Relaxed structures from a DFT study of these cases, among others:
- the reaction CaH* + F* + H2(g) → CaH2* + HF(g) at a top Ca atom (originally bonded to 7 F) on CaF2(111)
- the reaction CaH2* → Ca vacancy + CaH2(g) at a top Ca atom (originally bonded to 7 F) on CaF2(111)
- the reaction Ca* + 2 F* → Ca vacancy + CaF2(g) at a top Ca atom (originally bonded to 7 F) on CaF2(111)
- the reaction Ca* + 2 F* + 2 H2(g) → Ca vacancy + CaH2(g) + 2 HF(g) at a top Ca atom (originally bonded to 7 F) on CaF2(111)
- the etch reaction CaF2(s) + 2 H2(g) → CaH2(g) + 2 HF(g) of bulk CaF2 (Fm-3m)
- the reaction CaH* + F* + SiH4(g) → CaH2* + SiH3F(g) at a top Ca atom (originally bonded to 7 F) on CaF2(111)
- the reaction Ca* + 2 F* + 2 SiH4(g) → Ca vacancy + CaH2(g) + 2 SiH3F(g) at a top Ca atom (originally bonded to 7 F) on CaF2(111)
- a top Ca atom (originally bonded to 7 F) carrying 1 H (the surface has 1 F fewer) on CaF2(111)

They can include metastable forms and reference structures, such as a clean host or a free molecule. Learned potentials proposed many of the starting structures, and made any amorphous part.

A slab (Ca36F70H2), relaxed in r2SCAN+rVV10 with the first 24 atoms held:
108
Lattice="13.2681 0 0 6.634 11.4905 0 0 0 27.5" pbc="T T F"
F -0.001 0 6.001
F 6.634 0 6
F 3.317 1.915 6
F 9.951 1.915 6.001
F 6.633 3.83 6
F 13.267 3.83 6.002
F 3.317 5.744 6
F 9.951 5.745 6
F 6.634 7.66 6.001
F 13.268 7.66 6.001
F 9.951 9.575 6.001
F 16.585 9.576 6.001
Ca 2.211 -0.001 6.802
Ca 8.845 0 6.802
Ca 5.528 1.914 6.802
Ca 12.162 1.915 6.802
Ca 2.211 3.83 6.802
Ca 8.845 3.83 6.802
Ca 5.528 5.745 6.802
Ca 12.162 5.745 6.802
Ca 8.845 7.66 6.802
Ca 15.479 7.66 6.802
Ca 5.528 9.575 6.802
Ca 12.162 9.575 6.802
F 4.421 0.001 7.593
F 11.055 -0.001 7.591
F 1.107 1.913 7.593
F 7.739 1.916 7.59
F 4.424 3.831 7.591
F 11.057 3.828 7.591
F 7.741 5.747 7.593
F 14.373 5.744 7.59
F 11.056 7.658 7.593
F 17.689 7.66 7.59
F 7.741 9.575 7.595
F 14.372 9.575 7.59
F 8.84 -0.001 9.134
F 5.53 1.919 9.134
F 12.165 1.91 9.135
F 2.211 3.829 9.133
F 8.845 3.83 9.133
F 5.531 5.75 9.135
F 12.164 5.741 9.135
F 8.845 7.661 9.138
F 15.474 7.66 9.134
F 5.53 9.574 9.134
F 12.16 9.575 9.134
F 8.845 11.488 9.139
Ca 4.42 0.003 9.926
Ca 1.108 1.91 9.927
Ca 7.738 1.917 9.922
Ca 4.425 3.835 9.92
Ca 11.059 3.824 9.92
Ca 7.742 5.75 9.928
Ca 14.373 5.743 9.922
Ca 11.055 7.657 9.926
Ca 17.688 7.662 9.92
Ca 7.743 9.575 9.932
Ca 14.368 9.575 9.922
Ca 17.688 11.487 9.92
F 6.625 0.001 10.715
F 3.321 1.923 10.71
F 9.95 1.913 10.706
F 6.64 3.84 10.714
F 13.274 3.82 10.714
F 9.955 5.737 10.71
F 16.584 5.746 10.705
F 6.631 7.667 10.72
F 13.259 7.659 10.715
F 9.958 9.575 10.716
F 16.581 9.575 10.705
F 6.63 11.482 10.72
F 7.739 1.916 12.248
F 4.429 3.842 12.249
F 11.064 3.817 12.249
F 14.373 5.743 12.248
F 17.677 7.662 12.249
F 14.372 9.575 12.249
F 17.678 11.488 12.25
F 4.405 0.01 12.266
F 1.119 1.894 12.265
F 7.753 5.766 12.265
F 11.039 7.649 12.266
F 7.762 9.574 12.281
Ca 6.633 0.005 13.046
Ca 3.332 1.943 13.047
Ca 9.946 1.908 13.041
Ca 6.641 3.84 13.046
Ca 13.275 3.82 13.046
Ca 9.966 5.716 13.047
Ca 16.581 5.75 13.041
Ca 13.266 7.654 13.046
Ca 16.571 9.574 13.04
Ca 6.61 7.664 13.051
Ca 9.977 9.575 13.051
Ca 19.879 11.486 13.051
F 8.837 0.001 13.841
F 5.54 1.93 13.834
F 12.154 1.91 13.834
F 8.849 3.818 13.833
F 15.483 3.842 13.833
F 5.52 5.749 13.834
F 12.173 5.729 13.834
F 15.472 7.659 13.84
F 12.177 9.575 13.828
F 18.775 9.575 13.828
H 2.216 0.015 13.958
H 8.849 7.644 13.957

A slab (Ca36F70H2), relaxed in r2SCAN+rVV10 with the first 24 atoms held:
108
Lattice="13.2681 0 0 6.634 11.4905 0 0 0 27.5" pbc="T T F"
F -0.001 0 6.001
F 6.634 0 6
F 3.317 1.915 6
F 9.951 1.915 6.001
F 6.633 3.83 6
F 13.267 3.83 6.002
F 3.317 5.744 6
F 9.951 5.745 6
F 6.634 7.66 6.001
F 13.268 7.66 6.001
F 9.951 9.575 6.001
F 16.585 9.576 6.001
Ca 2.211 -0.001 6.802
Ca 8.845 0 6.802
Ca 5.528 1.914 6.802
Ca 12.162 1.915 6.802
Ca 2.211 3.83 6.802
Ca 8.845 3.83 6.802
Ca 5.528 5.745 6.802
Ca 12.162 5.745 6.802
Ca 8.845 7.66 6.802
Ca 15.479 7.66 6.802
Ca 5.528 9.575 6.802
Ca 12.162 9.575 6.802
F 4.423 0.001 7.59
F 11.056 -0.001 7.592
F 1.106 1.915 7.591
F 7.74 1.915 7.591
F 4.423 3.831 7.591
F 11.056 3.829 7.592
F 7.741 5.747 7.594
F 14.373 5.744 7.591
F 11.054 7.659 7.593
F 17.689 7.66 7.591
F 7.74 9.573 7.593
F 14.374 9.575 7.591
F 8.842 0 9.135
F 5.531 1.92 9.134
F 12.165 1.91 9.135
F 2.213 3.827 9.136
F 8.845 3.831 9.134
F 5.529 5.745 9.135
F 12.161 5.746 9.135
F 8.846 7.662 9.141
F 15.473 7.66 9.135
F 5.529 9.574 9.134
F 12.161 9.573 9.133
F 8.844 11.489 9.133
Ca 4.424 0.003 9.923
Ca 1.107 1.911 9.923
Ca 7.74 1.917 9.923
Ca 4.424 3.832 9.923
Ca 11.058 3.826 9.921
Ca 7.741 5.749 9.928
Ca 14.371 5.744 9.923
Ca 11.054 7.66 9.929
Ca 17.687 7.66 9.921
Ca 7.742 9.573 9.928
Ca 14.369 9.575 9.923
Ca 17.69 11.487 9.922
F 6.628 0.001 10.713
F 3.321 1.91 10.713
F 9.952 1.913 10.709
F 6.639 3.839 10.718
F 13.269 3.828 10.708
F 9.955 5.737 10.714
F 16.583 5.744 10.708
F 6.625 7.66 10.714
F 13.259 7.66 10.718
F 9.958 9.587 10.717
F 16.583 9.575 10.708
F 6.638 11.482 10.718
H 4.429 0.01 12.249
F 1.105 1.914 12.252
F 7.742 1.917 12.251
F 4.422 3.833 12.252
F 11.064 3.818 12.253
F 14.371 5.745 12.251
F 7.752 5.766 12.269
F 11.032 7.658 12.268
F 17.676 7.661 12.253
F 7.75 9.552 12.268
F 14.374 9.575 12.252
F 17.692 11.488 12.251
Ca 6.637 0.005 13.041
Ca 3.32 1.92 13.041
Ca 9.954 1.907 13.043
Ca 6.636 3.834 13.046
Ca 13.273 3.824 13.043
Ca 9.964 5.721 13.048
Ca 16.577 5.744 13.043
Ca 6.606 7.66 13.048
Ca 13.261 7.66 13.046
Ca 9.965 9.601 13.046
Ca 16.577 9.576 13.043
Ca 6.636 11.485 13.046
F 2.226 0.01 13.825
F 8.848 0 13.842
F 5.527 1.911 13.831
F 12.166 1.906 13.843
F 8.848 3.819 13.835
F 15.478 3.833 13.842
F 5.516 5.742 13.835
F 12.17 5.737 13.835
F 15.47 7.66 13.842
F 12.165 9.593 13.825
F 18.786 9.578 13.835
H 8.843 7.658 13.971

A slab (Ca36F70H2), relaxed in r2SCAN+rVV10 with the first 24 atoms held:
108
Lattice="13.2681 0 0 6.634 11.4905 0 0 0 27.5" pbc="T T F"
F -0.001 0 6.001
F 6.634 0 6
F 3.317 1.915 6
F 9.951 1.915 6.001
F 6.633 3.83 6
F 13.267 3.83 6.002
F 3.317 5.744 6
F 9.951 5.745 6
F 6.634 7.66 6.001
F 13.268 7.66 6.001
F 9.951 9.575 6.001
F 16.585 9.576 6.001
Ca 2.211 -0.001 6.802
Ca 8.845 0 6.802
Ca 5.528 1.914 6.802
Ca 12.162 1.915 6.802
Ca 2.211 3.83 6.802
Ca 8.845 3.83 6.802
Ca 5.528 5.745 6.802
Ca 12.162 5.745 6.802
Ca 8.845 7.66 6.802
Ca 15.479 7.66 6.802
Ca 5.528 9.575 6.802
Ca 12.162 9.575 6.802
F 4.423 0.001 7.591
F 11.057 -0.001 7.591
F 1.106 1.915 7.591
F 7.74 1.916 7.591
F 4.423 3.831 7.591
F 11.057 3.828 7.592
F 7.74 5.746 7.594
F 14.373 5.745 7.591
F 11.055 7.66 7.594
F 17.689 7.659 7.591
F 7.74 9.574 7.592
F 14.372 9.575 7.591
F 8.845 -0.001 9.133
F 5.53 1.919 9.135
F 12.165 1.909 9.136
F 2.212 3.83 9.133
F 8.846 3.831 9.135
F 5.531 5.748 9.137
F 12.16 5.745 9.135
F 8.846 7.659 9.139
F 15.474 7.66 9.135
F 5.528 9.574 9.134
F 12.158 9.574 9.137
F 8.846 11.489 9.133
Ca 4.423 0.004 9.921
Ca 1.108 1.912 9.923
Ca 7.741 1.917 9.923
Ca 4.424 3.833 9.923
Ca 11.059 3.826 9.921
Ca 7.742 5.749 9.929
Ca 14.371 5.744 9.923
Ca 11.052 7.659 9.929
Ca 17.686 7.661 9.921
Ca 7.741 9.572 9.93
Ca 14.37 9.575 9.923
Ca 17.691 11.487 9.923
F 6.635 0.001 10.709
F 3.317 1.916 10.709
F 9.952 1.913 10.709
F 6.639 3.838 10.719
F 13.269 3.827 10.709
F 9.954 5.738 10.715
F 16.583 5.744 10.709
F 6.629 7.667 10.72
F 13.259 7.66 10.719
F 9.947 9.582 10.721
F 16.582 9.575 10.709
F 6.641 11.478 10.722
F 4.434 0.013 12.253
F 1.107 1.915 12.253
F 7.741 1.915 12.253
F 4.422 3.829 12.252
F 11.064 3.818 12.252
F 14.371 5.743 12.253
F 7.751 5.763 12.27
F 11.034 7.659 12.27
F 17.674 7.658 12.253
H 7.753 9.551 12.266
F 14.373 9.575 12.252
F 17.69 11.489 12.252
Ca 6.64 0.005 13.043
Ca 3.32 1.92 13.041
Ca 9.955 1.908 13.044
Ca 6.636 3.832 13.049
Ca 13.272 3.824 13.043
Ca 9.964 5.721 13.047
Ca 16.577 5.742 13.043
Ca 6.604 7.655 13.047
Ca 13.263 7.659 13.049
Ca 9.97 9.599 13.047
Ca 16.578 9.575 13.04
Ca 6.635 11.485 13.046
F 8.847 -0.001 13.842
F 5.531 1.92 13.844
F 12.164 1.91 13.844
F 2.211 3.828 13.842
F 8.85 3.82 13.836
F 5.514 5.738 13.837
F 12.169 5.737 13.836
F 15.473 7.66 13.843
F 5.53 9.576 13.823
F 12.175 9.583 13.838
F 8.845 11.489 13.823
H 8.84 7.669 13.956

A slab (Ca36F70H2), relaxed in r2SCAN+rVV10 with the first 24 atoms held:
108
Lattice="13.2681 0 0 6.634 11.4905 0 0 0 27.5" pbc="T T F"
F -0.001 0 6.001
F 6.634 0 6
F 3.317 1.915 6
F 9.951 1.915 6.001
F 6.633 3.83 6
F 13.267 3.83 6.002
F 3.317 5.744 6
F 9.951 5.745 6
F 6.634 7.66 6.001
F 13.268 7.66 6.001
F 9.951 9.575 6.001
F 16.585 9.576 6.001
Ca 2.211 -0.001 6.802
Ca 8.845 0 6.802
Ca 5.528 1.914 6.802
Ca 12.162 1.915 6.802
Ca 2.211 3.83 6.802
Ca 8.845 3.83 6.802
Ca 5.528 5.745 6.802
Ca 12.162 5.745 6.802
Ca 8.845 7.66 6.802
Ca 15.479 7.66 6.802
Ca 5.528 9.575 6.802
Ca 12.162 9.575 6.802
F 4.423 0 7.59
F 11.055 0 7.592
F 1.105 1.916 7.592
F 7.74 1.915 7.592
F 4.423 3.831 7.592
F 11.056 3.829 7.592
F 7.74 5.745 7.592
F 14.374 5.744 7.592
F 4.422 7.659 7.591
F 11.057 7.659 7.591
F 7.739 9.575 7.59
F 14.373 9.575 7.592
F 2.211 0 9.132
F 8.843 -0.001 9.136
F 5.528 1.916 9.133
F 12.164 1.912 9.137
F 2.213 3.827 9.137
F 8.845 3.83 9.135
F 5.53 5.747 9.137
F 12.162 5.745 9.135
F 8.847 7.662 9.135
F 15.479 7.66 9.134
F 5.527 9.575 9.134
F 12.16 9.574 9.136
Ca 4.422 0 9.926
Ca 1.106 1.913 9.924
Ca 7.739 1.915 9.924
Ca 4.424 3.83 9.924
Ca 11.057 3.829 9.923
Ca 7.741 5.746 9.924
Ca 14.374 5.744 9.923
Ca 4.422 7.661 9.924
Ca 11.057 7.66 9.924
Ca 7.74 9.576 9.925
Ca 14.371 9.575 9.924
Ca 17.69 11.489 9.923
F 6.628 0 10.715
F 3.32 1.909 10.716
F 9.951 1.915 10.712
F 6.634 3.83 10.712
F 13.268 3.83 10.711
F 3.317 5.745 10.711
F 9.951 5.744 10.711
F 6.637 7.665 10.715
F 13.269 7.66 10.712
F 9.947 9.581 10.72
F 16.585 9.575 10.711
F 6.637 11.485 10.716
H 4.426 0.001 12.251
F 11.057 0 12.254
F 7.742 1.916 12.255
F 14.372 1.918 12.256
F 4.421 3.83 12.254
F 11.057 3.831 12.255
F 7.739 5.742 12.255
F 14.373 5.746 12.254
F 4.421 7.66 12.256
F 11.058 7.657 12.254
H 7.736 9.573 12.251
F 14.377 9.575 12.255
Ca 0 -0.001 13.041
Ca 6.634 0 13.043
Ca 3.317 1.914 13.041
Ca 9.952 1.915 13.046
Ca 6.633 3.828 13.043
Ca 13.268 3.831 13.045
Ca 3.317 5.744 13.045
Ca 9.95 5.745 13.043
Ca 6.633 7.66 13.043
Ca 13.268 7.66 13.043
Ca 9.951 9.574 13.042
Ca 16.586 9.575 13.043
F 8.85 0 13.844
F 5.523 1.905 13.833
F 12.161 1.916 13.843
F 8.845 3.831 13.843
F 15.478 3.832 13.844
F 5.526 5.741 13.843
F 12.162 5.747 13.844
F 8.839 7.667 13.833
F 15.479 7.661 13.843
F 5.541 9.576 13.833
F 12.16 9.584 13.834
F 8.851 11.481 13.821

A molecule (CaH2), relaxed in r2SCAN+rVV10:
3
CaH2
Ca 0.138 -0.173 0.45
H 1.239 -0.97 -1.033
H -1.377 1.143 0.583
